Simulation summary

Q: What does PBEsol give for the band of the twist of CH2 bonded to C and N (3 modes per cell) at the reacting site after the step Si-H* + Hf(NEtMe)4 → Si-Hf(NEtMe)3* + HNEtMe on 2×1-reconstructed (100) face of silicon with one hydrogen atom chemisorbed on every dimer atom (computational cell 1.2 nm² in area) (remark: the product may have lower forms)?
A: The harmonic band position averaged over modes with intensities as weights is 1279 cm^-1.

Task: estimate the optB88-vdW//r2SCAN+rVV10 result for the reaction benzotriazole → C6H4N3* + H* (by N-H scission, opening one of the surface's Si-N bonds) on a-Si3N4 with 4.3 NH2/nm² and 4.3 NH/nm² (1.16 nm² of surface per supercell) (remark: not checked against measurements; its edge-sharing tetrahedra may be unusually reactive; one patch of a glass that a learned potential made; the slab has a lower form).
Answer: energy change of reaction from isolated reactants to adsorbed products -0.88 eV

Q: What does RPBE//rev-vdW-DF2 give for the elementary step CCCC* → CCC* + C* on CoAl(110) with mixed Al/Co termination (remark: not checked against measurements; the program warned about an electronic state)?
A: The ΔE_rxn (species adsorbed separately) is 0.14 eV.

Q: What does scalar-relativistic Hartree-Fock give for an isolated pair of neutral Zn and La atoms (lowest electronic state found, spin-unrestricted) (remark: unlike r2SCAN's)?
A: The N↑ − N↓ at 1.5 Å separation is 3, the N↑ − N↓ at 1.6 Å separation is 3 and the N↑ − N↓ at 1.8 Å separation is 3.

Q: What does PBEsol give for Si on Ge's site next to interstitial H in diamond-cubic Ge [Fd-3m] (at the measured lattice, charge +1, C3v symmetry, local vibrational mode: the 2nd highest of 4, 2-fold degenerate)?
A: The ω_harm (64-site cell, 1 k-point) is 399 cm^-1.

Q: What does HSE06-D3(BJ)//r2SCAN+rVV10 give for the reaction OH* + aniline → NHPh* + H2O on Si0.5Ge0.5(100), with OH on each dimer's Si and H on its Ge, on alternate sides of the row (1.22 nm² cell) (remark: not checked against measurements; one random arrangement of the alloy)?
A: The energy change of reaction from isolated reactants to adsorbed products is -0.64 eV, the reaction energy from the separated reactants to the separated products is -0.01 eV and the desorption energy of the gaseous by-product is 0.63 eV.

Task: estimate the PBEsol on rescaled r2SCAN geometries result for a free-standing 1.9 nm thick (111) film of Ag [Fm-3m] (8 atomic layers) (remark: this method missed its lab check on elements' work functions).
Answer: workfunction ϕ 4.64 eV

Task: estimate the RPBE on rescaled rev-vdW-DF2 geometries result for Pt substituting for one Si atom at a depth of 0.4 Å in Si-terminated ZrSi2(021) (axes c < a < b, Pt relaxes off the site) (remark: the same calculation in rev-vdW-DF2 missed its lab check on pure metals).
Answer: substitution energy E_sub (Pt on the Si site, elemental solid reference states) -1.37 eV and segregation energy ΔE_seg referenced to a like site 5.3 Å beneath the surface (negative values favour this site) -1.23 eV